Within the learned potential PET-MAD, at its own relaxed structure and not DFT's, KTa8BSe4 (I-4) is found to have a volume in a learned potential, at its own relaxed structure of 22.43 Å³ per atom, a formation energy in a learned potential, at its own relaxed structures of -0.379 eV per atom and an energy above rivals in a learned potential, at its own relaxed structures of 332 meV per atom.